Calculated properties

Crystal & Symmetry & System & Functional & Remark & Result \\
\hline
TaSi2 & P6_222 & substitutional sodium on the silicon site, chemical potentials bounded by the elemental phases or spontaneous vacancy formation, competing compounds not considered & PBEsol on r2SCAN geometries & not checked against measurements & solution energy of Na under Ta-rich conditions, relative to bulk Na 2.52 eV; solution energy of Na under Si-rich conditions, relative to bulk Na 3.39 eV \\
diamond cubic Si & Fd-3m & interstitial beryllium atom, μ_tot(q = +1) = 1 μB, μ_tot(q = 0) = 0 μB, q = 0 in a metastable atomic configuration & DD-r2SCAN & - & mass-weighted atomic displacement between the relaxed +1 and 0 charge states 0.77 amu^½ Å; peak atomic displacement for the +1/0 charge-state pair 0.04 Å \\
bare Ru(0001) surface & - & reaction RuO4 → RuO3* + O* at a full inhibitor layer of (dimethylamino)trimethylsilane (bound by SiMe3(NMe2) → SiC5H14N* + ½ H2; 1.9 per nm²), less one molecule per cell,, 1.57 nm² periodic slab model & r2SCAN+rVV10 & an unconfirmed saddle & shorter of the two reacting Ru-O distances at the TS 2.04 Å; max of the two reacting Ru-O distances at the TS 2.33 Å \\
the reaction SiHF* → SiH* + F* on Ir(111) & - & - & harmonic transition-state theory on r2SCAN+rVV10//rev-vdW-DF2 & the same calculation in rev-vdW-DF2 missed its lab check on barriers & log10 of the forward rate constant in s⁻¹ at 200 °C 0.5; log10 of the forward rate constant in s⁻¹ at 300 °C 2.6; log10 of the forward rate constant in s⁻¹ at 400 °C 4.0; log10 of the site-normalized backward rate constant in s⁻¹ at unit coverages, 300 °C 11.8 \\
interfacial H at coincident Ru(0001)/TiN(001) & - & areal solute density 1/1.01 nm⁻², commensurate 16:11 surface cells, θ = 4.3°, ε(TiN) = 3.1%, -0.2% & r2SCAN & this method missed its lab check; an idealized interface, with no sites tried inside the TiN & change in Griffith work of interfacial separation per solute atom (Rice-Wang, negative if embrittling), solute on the ruthenium fracture surface -0.82 eV; ΔW_sep (solute on the Ru fracture surface) -0.13 J/m^2 \\
Cu in place of one Co atom 0.2 Å below the Al/Co-terminated CoAl(110) surface & - & - & rev-vdW-DF2 & this method missed its lab check on pure metals & formation energy of substitutional Cu on the Co site, referenced to solid Cu and ferromagnetic solid Co -0.11 eV; segregation energy E_seg with respect to the same type of site at a depth of 4.1 Å (negative if this site is favoured) -1.10 eV \\
β-Si3N4(0001) with 6.0 NH2 and 6.0 NH per nm² & - & reaction N-SiH2I* + N → N-SiHI* + NH (hydrogen abstraction by a radical; following N-H* + SiH2I2 → N-SiH2I* + HI; the grafted Si is bonded to one NH of the surface), 1.50 nm² cell & r2SCAN+rVV10 & no other adsorption site was searched & ZPE correction to E_ads (before reaction) 0.01 eV \\
H/Si(001)-(2×1), H-covered everywhere but the reaction site & - & reaction B2H6(g) → BH3* + BH3(g) (dissociative adsorption; one BH3 stays on the C atom) at the two atoms of one dimer (bare Si and bare C), 2.36 nm² simulation cell & rev-vdW-DF2//r2SCAN+rVV10 & r2SCAN+rVV10 missed its lab check on barriers; the saddle covers only part of the step & activation barrier relative to the adsorbed state 0.15 eV; ETS − E(separated reactants) -0.09 eV; overall energy barrier including desorption (largest rise from any state to a later one) 0.56 eV \\
the reactant complex of the gas-phase silylation MoCl4 + SiH2Cl2 → Mo(SiHCl2)Cl3 + HCl & - & triplet & PW6B95-D3(BJ)//ωB97X-D3(BJ) & not checked against measurements & H_rel (298 K, separated reactants as zero) -17.1 kJ mol⁻¹ \\
gas-phase dissociative electron attachment e⁻ + SiMe2(NMe2)2 → SiMe(NMe2)2 + CH3⁻ & - & - & B2GP-PLYP-D3(BJ)//ωB97X-D3(BJ) & not checked against measurements & thermodynamic threshold (T = 0 K) 3.88 eV \\
amorphous Ga2O3 & - & Ga atom (bonded to 4 O; 3.43 Å from the defect) (the higher in shift of 2 such) at an O vacancy holding one H (charge -1; as H on metal; the missing O was bonded to 4 Ga; nearest metals Ga at 1.2 Å, Ga at 1.5 Å, Ga at 3.2 Å, Ga at 3.4 Å and Ga at 3.4 Å) & r2SCAN & not checked against measurements; a learned potential made the glass; metals trap two of the electrons, and in HSE06 such forms are almost never as stable as charge +1; without the cell's charged background, about 0.2 eV higher per unit of positive charge; with the core hole its sign may differ & Ga 1s BE shift (initial state only) vs. mean Ga BE of the defect-free film 0.35 eV; initial-state Ga 1s core-level binding energy shift relative to the same atom in the defect-free structure 0.09 eV \\
gas-phase dissociative electron attachment e⁻ + PdCl2(PMe3) → PdCl2⁻ + PMe3 & - & - & ωB97M-V//ωB97X-D3(BJ) & not checked against measurements; far from the other functionals & thermodynamic threshold (T = 0 K) -1.18 eV \\
gaseous BHFCl & - & name: chlorofluoroborane & ωB97M-V//ωB97X-D3(BJ) & - & contribution of chlorine 3p atomic orbitals to the molecular orbital that loses an electron on vertical ionization 82 %; contribution of hydrogen 1s atomic orbitals to the molecular orbital that loses an electron on vertical ionization 11 %; RMS radius of the orbital vacated by vertical ionization 1.4 Å \\
gas-phase ligand-exchange reaction TiCl4 + SiH2I2 → TiCl3I + SiH2ClI & - & - & transition-state theory with Eckart tunneling on PBE0-D3(BJ)//ωB97X-D3(BJ) & not checked against measurements & log10 k at 100 °C (high-pressure limit, k in cm³ molecule⁻¹ s⁻¹) -27.7; log10 k at 200 °C (high-pressure limit, k in cm³ molecule⁻¹ s⁻¹) -25.0; log10 k at 300 °C (high-pressure limit, k in cm³ molecule⁻¹ s⁻¹) -23.2; log10 k at 400 °C (high-pressure limit, k in cm³ molecule⁻¹ s⁻¹) -21.9 \\
formation of CuH(SiHCl2)I from CuI and SiH2Cl2 by gas-phase oxidative addition & - & - & ωB97M-V on a saddle from the learned potential OrbMol-v2 & not checked against measurements; DFT didn't confirm this saddle & transition-state electronic energy relative to the separated reactants (triplet path) 278.2 kJ/mol \\
bare NiAl(110) surface & - & Mo atom (bonded to 6 C) of intact adsorbed Mo(CO)6, surface coverage 1.08 nm⁻² & r2SCAN ΔSCF on r2SCAN+rVV10 geometries & not checked against measurements; at best metastable, as a reacted form is lower; less sure for a transition metal in a compound & Mo 3d5/2 chemical shift ΔEB referenced to Mo with 6 C neighbours in hexacarbonylmolybdenum vapour after adding the work function of the surface without the adsorbate -1.42 eV; initial-state part of the Mo 3d5/2 shift (relative to Mo bonded to 6 C in gaseous hexacarbonylmolybdenum, after adding the adsorbate-free surface's work function) 0.89 eV; final-state (screening) part of the Mo 3d5/2 shift (relative to Mo bonded to 6 C in gaseous hexacarbonylmolybdenum, after adding the adsorbate-free surface's work function) -2.31 eV \\
H-capped germanium (100)-(2×1) surface, one H on each atom of the dimers & - & reaction SiH4 → SiH3* + H*, 1.28 nm² periodic slab, gas held at 10 Pa & transition-state theory on HSE06-D3(BJ)//r2SCAN+rVV10 & r2SCAN+rVV10 missed its lab check on sticking probabilities; with estimated vibrations & log10 of the rate constant from the adsorbed state in s⁻¹ at 250 °C -6.2 \\
the gas-phase reaction Rh(iPr-amd)3 + NH3 → Rh(NH2)(iPr-amd)2 + HiPr-amd & - & iPr-amd: N,N'-diisopropylacetamidinato & PBE0-D3(BJ) & not checked against measurements & ΔH(298 K) of reaction 131.2 kJ mol⁻¹; ΔrS(298 K, 1 bar) 101 J/(mol K) \\
wurtzite Al0.67Sc0.33N with Zn on 8.33% of the cation sites and Hf on 8.33% of the cation sites & - & stress-free, one quasi-random Al24Sc16Hf4Zn4N48 cell & r2SCAN+rVV10 & not checked against measurements & cell parameter a 3.334 Å; c 4.965 Å \\
Al(CH3)2I(ads) on Al3Ti(110) with Al termination & - & - & rev-vdW-DF2 & an adsorbate has partly split; some starts fell apart, so it may be short-lived & change in zero-point vibrational energy (ZPVE) upon adsorption 0 eV; Bader charge on the adsorbate (net) -0.66 e; ΔWF on adsorption, 1.4 nm² per adsorbate 0.26 eV; highest unscaled harmonic adsorbate frequency ω_max 2990 cm^-1 \\
gas-phase dissociative electron attachment e⁻ + SiMe2(OSiMe3) → SiMe2⁻ + OSiMe3 & - & - & PBE0-D3(BJ)//ωB97X-D3(BJ) & not checked against measurements & thermodynamic threshold (T = 0 K) 4.03 eV \\
normal-density SiO2 continuous random network generated by bond switching & - & reaction Si-O + HF → Si-F + H-O of one molecule with one Si-O bond, at one Si–O–Si linkage of 143°, 1.64 Å breaking bond selected for a low-energy final state, target Si bonded to 4 O, leaving O to 2 Si & r2SCAN on r2SCAN+rVV10 geometries & not checked against measurements; the glass is a bond-switching model & energy of the molecular precursor state relative to the gas-phase molecule plus the empty glass -0.26 eV \\
cubic CaF2 & - & diffusion of interstitial hydrogen, path: the lowest for long-range travel, charge -1 & PBEsol & a rival form or path lies close; not checked against measurements & volume of migration, defined as +∂Em/∂p 4.4 Å3; dE_m/dε for in-plane biaxial strain, (001) plane (ε > 0 in tension, min. over orientations) -59 meV/%; dE_m/dε for in-plane biaxial strain, (001) plane (ε > 0 in tension, max. over orientations) -22 meV/%; smallest signed change in migration barrier per unit tensile strain over all orientations, uniaxial stress along [110] -22 meV/%; highest change in migration barrier per unit tensile strain over all orientations, uniaxial stress along [110] -1 meV/% \\
Zr5Sb3S & P6_3/mcm & r2SCAN-relaxed structure & HSE06 + Boltzmann transport with a constant mean free path & not checked against measurements & relative resistivity change in a transverse magnetic field (orbital effect, averaged over three axes, B times mean free path of 100 T nm) 4.6 %; relative resistivity change in a transverse magnetic field (orbital effect, averaged over three axes, B times mean free path of 1000 T nm) 92 %; longitudinal orbital magnetoresistance Δρ/ρ at Bℓ = 100 T nm, averaged over three axes 2.2 %; longitudinal orbital magnetoresistance Δρ/ρ at Bℓ = 1000 T nm, averaged over three axes 26 % \\